Rh(CH2CHCH2)3/purge/SiH3CH3/purge sequence for thermal RhSi ALD on MnP-structured RhSi(011) with Si termination (cell axes b < a < c), doses: 10 Pa for 2 s then 100 Pa for 10 s, with 5 s purges by a mean-field microkinetic model on optB88-vdW//rev-vdW-DF2 (worse than guessing on published processes) (remark: this model missed its lab check; growth from the precursor alone may be false; the precursor already loosens a ligand as it lands; the model has no sink for the precursor's carbon, so any that stays limits growth; no sign that the precursor is stable) -> T_max of the ALD window (temperature scan from 50 to 400 °C) 325 °C
zinc-blende GaP (space group F-43m), Ru on Ga's site by DD-RSH-CAM (remark: a charge may not be stable) -> minimum stable charge state -2 e
SO2 adsorbed on bare NiSi(010), in the setting Pnma, whose b is the shortest axis, coverage 0.89 per nm², intact by r²SCAN+rVV10 (remark: the thin slab distorts; the surface is metastable, as it has a lower form) -> net atoms-in-molecules (Bader) charge on the adsorbate -1.55 e, adsorbate-induced work function change 0.09 eV
bare Si(100) p(2×2) surface with tilted dimers, C atom (bonded to 3 H and Si; one of 6 alike) of intact adsorbed SiMe3(NHSiMe3), areal coverage of 0.85 per square nanometer by r²SCAN on r²SCAN+rVV10 geometries (remark: at best metastable, as a reacted form is lower) -> Bader charge on C in the ground state -0.79 e, Bader charge on C in the core-hole state, including the charge of the hole -1.44 e, core-hole-induced increase in the adsorbate's Bader electron count (overestimates CT) 0.12, peak-to-peak variation of the initial-state carbon 1s shift among like atoms 0.25 eV
Sc-N bond breaking by HF2⁻(aq) in ScN modeled as a Sc(OH)2(H2O)-NHSc(OH)2(H2O) cluster, plus 3 explicit H2O, etchant conc. 1 M, route beginning with attachment of the incoming group to the metal by ωB97M-V/C-PCM//B3LYP-D4 (remark: this method missed its lab check; the metal has fewer neighbors than in many solids, so may react far more easily than its film; the metal may hold too few waters; ωB97M-V's barriers on metals are below measured ones; forms with a further bridge, which can be much lower, were left out) -> Δ‡G at 25 °C (greatest increase from the reactants or any preceding local minimum) 56.1 kJ mol⁻¹, log10 of the Eyring rate constant per bond (s⁻¹) at 25 °C and 1 M etchant 3.0
alpha-aluminum oxide, (Si_Al + Ge_Al) complex, charge -2, atom: Ge with 3 O at 2.01 Å, 1 Si at 2.21 Å and 1 Al at 2.56 Å, part of the defect by r²SCAN -> ground-state Bader charge of Ge 0.54 e
aqueous equilibrium C2H6O7P2²⁻ ⇌ C2H5O7P2³⁻ + H⁺, ligand, in any protonation state: 1-hydroxyethane-1,1-diphosphonate by r²SCAN-D4/SMD//B3LYP-D4 with 12 explicit outer waters (remark: the method's mean absolute error on like measurements is 2.0 log units) -> acid dissociation exponent at 25 °C 5.8
reaction cyclo[CCHCHCHCH]* → CHCHCHCHC* on Si-terminated tetragonal MoSi2(112) by RPBE//rev-vdW-DF2 (remark: the barrier may be too low, as DFT didn't follow the whole path) -> activation energy from the adsorbed reactant 0.84 eV